DFT results

compound; space group; system; method; remark; average distance between the defect C atom and 3 neighboring O atoms [Å]
HfO4Zr; Pc; Ga at the Hf position neighboring C at the O position, polar o-phase, alternating Hf/Zr (001) layers, q = +3, 3-coordinate O site, defect point group C1; HSE06 at r2SCAN's lattice; the structure may be metastable in r2SCAN; 1.413